Calculations on RhIrBa (space group Imma) with MS-B86bl yield an E_f of 0.0 eV/atom.

Calculations on HgAu2SiS3Se (space group Cm) with r²SCAN+D3(BJ)-ATM (remark: doubtful: it relaxed to a cell whose proportions differ from the given one's by over 8%) yield an E_f of -0.3 eV/atom.

With r²SCAN+D3(BJ)-ATM, we obtain for AgTa2Cl12 (space group P-1) an E_f of -1.4 eV/atom.

Calculations on BeCN2 (space group I-4m2) with PET-OMat-S (machine-learned potential) yield an E_f of -0.5 eV/atom.

With MACE-MPA-0 (machine-learned potential), we obtain for Tl4H2SeSBr2 (space group Pm) an E_f of -0.6 eV/atom.

Calculations on Pd2P4S11O (space group P2) with DFT (PBEsol) yield an E_f of -0.3 eV/atom.

Calculations on GaAgBa (space group P4/nmm) with SOGGA yield an E_f of -0.3 eV/atom.

Calculations on VZrTiSe6 (space group R3) with DFT-LDA (remark: doubtful: it includes the strain energy of another functional's geometry) yield an E_f of -1.0 eV/atom.

Calculations on Sn2RuNiLa (space group I-4m2) with MACE-MPA-0 (machine-learned potential) yield an E_f of -0.4 eV/atom.

With r2SCAN meta-GGA, we obtain for CdAg2O4 (space group I41/a) an E_f of -0.5 eV/atom.

With PET-OMat-S (machine-learned potential), we obtain for Al2SSe2 (space group Imm2) an E_f of -0.9 eV/atom.

Calculations on Sc3NiZn2 (space group P4/mmm) with HSE06 hybrid DFT (remark: doubtful: it includes the strain energy of another functional's geometry) yield an E_f of -0.4 eV/atom.

Calculations on Zn3Ca2SSe4 (space group R3m) with OFR2 yield an E_f of -1.1 eV/atom.

With WC, we obtain for GaNa4I2Cl3 (space group Cm) (remark: doubtful: it includes the strain energy of another functional's geometry) an E_f of -1.4 eV/atom.

Calculations on SrTiNiAs2 (space group I-4m2) with HSE06 hybrid DFT (remark: doubtful: it includes the strain energy of another functional's geometry) yield an E_f of -1.0 eV/atom.

With HSE06 hybrid DFT, we obtain for Al3InSbAs3 (space group Pm) an E_f of -0.5 eV/atom.